At the GLLB-SC level, Sn3SiO8 [Cmmm] shows an average electron effective mass of 0.27 m0.
According to PBE+D3, Al2NP [P-6m2] has an average electron effective mass of 0.15 m0.
According to DFT-PBE, SiSn [R3m] (-3% biaxial strain in the (0001) plane) (remark: doubtful) has an average electron effective mass of 0.21 m0.
According to DFT (LDA), Al2GaB2N5 [Cm] (-1% uniaxial strain parallel to [001]) (remark: doubtful) has an average electron effective mass of 0.45 m0.
According to DFT-r2SCAN, TaAgO3 [Pm-3m] (constrained to the KTaO3 lattice) has an average electron effective mass of 0.36 m0.
According to DFT-PBE, SnMg2GeN4 [Pc] (-1% uniaxial strain parallel to [001]) has an average electron effective mass of 0.21 m0.
At the DFT-PBEsol level, Cd2ZnS2Se [P3m1] (+0.75% biaxial strain in the (0001) plane) shows an average electron effective mass of 0.10 m0.
According to GLLB-SC, Zn5CdS3Se3 [P3m1] (applied [1-100]–[11-20] shear of +2.25%) has an average electron effective mass of 0.15 m0.
According to DFT-r2SCAN, Ta2O5 [Pmm2] (+1% uniaxial strain along [001], other dimensions held) has an average electron effective mass of 0.60 m0.
At the DFT (LDA) level, Al3B5N8 [Pmm2] shows an average electron effective mass of 0.79 m0.
According to DFT-PBEsol, Al2SbAs [P-4m2] has an average electron effective mass of 0.12 m0.
At the PBEsol+D3 level, Ba2OTe [P3m1] shows an average electron effective mass of 0.33 m0.
According to r²SCAN+rVV10, Hg2SO4 [P2/c] (-2% biaxial strain in the (001) plane) has an average electron effective mass of 0.39 m0.
At the DFT (LDA) level, NiPtF6 [R-3] (-0.75% biaxial strain in the (0001) plane) (remark: doubtful) shows an average electron effective mass of 6.07 m0.
At the DFT-r2SCAN level, Li5PS4Cl2 [Amm2] shows an average electron effective mass of 1.17 m0.
According to DFT-PBEsol, Nb2LiNaO6 [R3] (remark: doubtful) has an average electron effective mass of 1.43 m0.
According to DFT-PBEsol, hexagonal ZnSe (at a pressure of 2 GPa) has an average electron effective mass of 0.10 m0. Experiment gives ZnSe (F-43m) at ambient pressure an electron mass of 0.14 m_e (298 K).
According to PBE+D3(BJ), ZrSn4Se10 [P-3m1] (remark: doubtful: the gap is so narrow that the bands may be inverted) has an average electron effective mass of 0.38 m0.
According to GLLB-SC, a 2D slab of ZrSSe (both in-plane lattice constants changed by -1.6%) has an average electron effective mass of 0.40 m0.
According to PBEsol+U, Ti5ZrN4O6 [Cm] has an average electron effective mass of 1.61 m0.
At the rSCAN level, AlGa3O6 [Cm] (applied [100]–[010] shear of +1.5%) shows an average electron effective mass of 0.28 m0.
According to DFT-PBE, a 2D slab of GeSe (both in-plane lattice constants changed by +1.6%) has an average electron effective mass of 0.22 m0.
According to rVV10, TiHf3S5Se3 [P3m1] (remark: doubtful: the gap is so narrow that the bands may be inverted) has an average electron effective mass of 1.06 m0.
According to DFT (LDA), GeSiO4 [C2] (-0.75% biaxial strain in the (001) plane) has an average electron effective mass of 0.61 m0.